Simulation summary

Formula & Symmetry & Case & experimental value & Method & Remark & Result \\
\hline
MgLu$_2$Ag & #225 & - & - & PBEsol & doubtful: two programs disagree under PBEsol & electron-phonon resistivity at 300 K 34.0 μΩ·cm \\
methane & #15 & at 6 GPa & - & HSE06+D3 & - & theoretical energy gap 9.89 eV \\
NiCo2Sn2 & P3m1 & - & - & OFR2 & - & electronic density of states near the Fermi level (within about 0.2 eV) 0.970 states/eV per atom \\
barium zirconium oxide & #140 & -3% equibiaxial strain in (001) & unstrained BaZrO3 (Pm-3m): electronic permittivity = 4 & r2SCAN & - & lowest zone-center optical phonon frequency (negative if imaginary) 112.6 1/cm; mean electronic dielectric constant ε$_∞$ 4.515; directionally averaged long-wavelength refractive index 2.125; n$_e$ − n$_o$ 0.002 \\
InGa$_3$P$_2$As$_2$ & #156 & - & - & LDA & - & volume per atom 22.0 Å³ per atom \\
FrCsPb2F6 & Fm-3m & -2.4% biaxial strain in the (111) plane & - & B3LYP & - & volume per atom 23.4 Å³ per atom \\
HfAuGa & #216 & - & - & r2SCAN & - & theoretical energy gap 0.71 eV \\
Na$_3$AuC$_4$N$_4$ & #161 & - & - & r2SCAN+SOC & - & conduction-band effective mass 4.17 m₀ \\